Calculated properties

LaPb6O7Cl [#12] | r²SCAN+rVV10 | mean electron effective mass: 0.66 m_e